With PBEsol, we obtain for Mg₂SeTe (P4/mmm) a CBM effective mass of 0.24 mₑ.

Calculations on ClN₂Sr₂ (C2/c) with LDA yield a DOS within ~0.2 eV of EF of 0.460 states/eV per atom.